First-principles data

- SnS2 (stannic sulfide), sheet, in-plane εxx = εyy = +3%: DFT (r2SCAN) ionization energy 7.32 eV